Simulation summary

## Ta8Rh, (110) film, about 14 Å thick
DFT-r2SCAN results
workfunction: 4.87 eV

## HfTiS4 [P21/m], neutral S vacancy (next to 2 Hf and 1 Ti), 36-atom cell
r2SCAN+D3(BJ) results
total magnetic moment per cell: 2 Bohr magnetons
maximum site-projected spin moment: 0.343 Bohr magnetons

## sodium titanium oxide Na$_2$Ti$_6$O$_{13}$ [C2/m, #12], neutral vacant oxygen site (site 2 of 7), supercell of 42 atoms
vdW-DF2 results
remark: doubtful: the moment doesn't fit the electron count, so bands are partly filled on this k-mesh
total magnetic moment per cell: 1.373 Bohr magnetons
maximum site-projected spin moment: 0.437 Bohr magnetons

## Ta5Mo2 [C2/m], (001) surface, 21.5 Å film
DFT-r2SCAN results
surface energy per unit area: 3.12 J m-2

## Si3Ge2Sn [I-4m2], (100) surface, 6.0 Å film, hydrogen-capped
WC results
theoretical band gap E$_g$: 0.97 eV

## FeRhNi2 [P4/mmm]
DFT-r2SCAN results
cell length a: 3.595 Å
unit-cell parameter c: 3.676 Å

## Fe-Co-In-Ga compound Fe$_4$Co$_8$In$_3$Ga [Pm-3m, #221]
OFR2 results
total magnetic moment per atom: 1.28 μ_B/atom

## Ag$_2$CdSSe$_3$Si [Cm, #8], (010) surface plane, 12.2-Å-thick slab
DFT-HSE06 results
theoretical E$_g$^dir: 1.958 eV

## Ti-Co-Pd-Pt compound Ti$_8$Co$_6$PdPt [P2/m, #10]
DFT-r2SCAN results
total magnetic moment per atom: 0.42 μ_B/atom

## lanthanum palladium nickel antimonide LaPdNiSb$_2$ [P4/nmm, #129]
PET-OMat-S (machine-learned potential) results
volume: 21.6 Å³ per atom

## potassium gold iodide K$_5$AuI$_4$ [I4/mmm, #139], (001) surface plane, 17.3-Å-thick slab
DFT-HSE06 results
theoretical band gap E$_g$: 3.46 eV

## MgCdSSe [Pm]
DFT-HSE06 results
theoretical maximum bandgap in the neighbourhood of the Fermi energy: 2.489 eV
theoretical occupied-unoccupied gap: 2.489 eV

## Cl$_2$NbSe$_2$ [P-1, #2], 2D form, number of layers: 1
DFT (LDA) results
IP: 5.44 eV

## CdAt2 [R-3m], sheet, 4 layers
TASK results
electron affinity: 3.23 eV

## potassium tantalum arsenide K$_7$TaAs$_4$ [Pmn2$_1$, #31], neutral vacant potassium site (9-fold site), supercell of 24 atoms
HSE12 results
total magnetic moment per cell: 1 Bohr magnetons
maximum site-projected spin moment: 0.228 Bohr magnetons

## Ca2TeCl2 [P-3m1], (11-20) surface, 9.0 Å film
DFT-HSE06 results
theoretical E$_g$^dir: 3.389 eV

## AlGa$_4$N$_3$P$_2$ [C2, #5], (100) surface plane, 3.8-Å-thick slab
optB88-vdW results
IP: 4.86 eV

## copper cobalt bromide Cu$_2$CoBr$_4$ [I-42m, #121], (101) surface plane, 9.9-Å-thick slab
DFT-HSE06 results
electron affinity: 3.73 eV

## Ti-Ir-Cu compound Ti$_4$IrCu, (110)-oriented slab, ca. 8 Å thick
BEEF-vdW results
workfunction: 4.20 eV

## Mg-Sc-Al compound MgSc$_4$Al$_5$ [P4/mmm, #123], (101) surface plane, 6.2-Å-thick slab
DFT (LDA) results
N(E) within ~0.2 eV of E$_F$: 0.988 states/eV per atom

## cerium nickel antimonide CeNiSb$_2$ [P4/nmm, #129], neutral vacant cerium site, 32-atom supercell, elemental reference states
PET-OMat-S (machine-learned potential) results
E$_{form}$: 3.72 eV

## hafnium zirconium niobium nitride Hf$_2$Zr$_2$NbN$_5$ [Imm2, #44]
DFT-PBEsol results
Debye temperature from elastic constants: 582.3 K

## MgSe$_4$Te$_2$Zn$_5$ [P31m, #157], (10-10) surface plane, 6.2-Å-thick slab
TM results
IP: 5.98 eV

## GePt$_3$Si$_2$Ti$_3$ [Imm2, #44], niobium replacing titanium (site 1 of 2), 1 of 12 replaced
DFT-r2SCAN results
theoretical maximum bandgap in the neighbourhood of the Fermi energy: 1.013 eV
theoretical occupied-unoccupied gap: 0.000 eV

## silver indium gallium selenide Ag$_3$In$_2$GaSe$_6$ [C2/m, #12]
PET-OMAD-S (machine-learned potential) results
B$_0$: 70 GPa

## tungsten germanide WGe$_2$ [I4/mmm, #139]
r2SCAN+SOC results
N(E) within ~0.4 eV of E$_F$: 0.228 states/eV per atom

## Co-Pd-Ni compound Co$_2$PdNi$_3$ [C2/m, #12], (010) surface plane, 11.4-Å-thick slab
DFT-HSE06 results
total magnetic moment per atom: 1.19 μ_B/atom

## calcium tungsten nitride Ca$_3$WN$_3$ [P6$_3$/m, #176], phosphorus replacing nitrogen, 1 of 12 replaced
DFT-PBEsol results
substitution energy E$_{sub}$: 1.15 eV

## Al$_3$Co$_3$Hf$_2$Ru$_3$Zr [Imm2, #44]
DFT-PBEsol results
longitudinal wave velocity of the polycrystalline aggregate: 5.868 km s⁻¹
polycrystalline transverse sound velocity: 3.249 km s⁻¹
Debye temperature from elastic constants: 445.4 K

## Ca-Sc-Ta-Ir compound CaScTaIr$_2$ [I-4m2, #119], (100) surface plane, 6.5-Å-thick slab
HSE12s results
theoretical band gap E$_g$: 0.00 eV

## Sb$_2$Sr$_2$Te [I4/mmm, #139], (100) surface plane, 4.3-Å-thick slab
DFT-r2SCAN results
IP: 3.85 eV

## AlIn$_2$PSb$_2$ [I-4m2, #119], silicon replacing aluminum, 1 of 5 replaced
DFT-PBEsol results
theoretical occupied-unoccupied gap: 0.000 eV